Calculated properties

When Cu$_3$In$_2$GaS$_3$Se$_3$ (space group P31m) is calculated with DFT-r2SCAN (remark: doubtful: it includes the strain energy of another functional's geometry), the ΔH$_{mix}$ relative to CuInSSe (P3m1) and CuGaSSe (P3m1) is -5.733 meV atom⁻¹.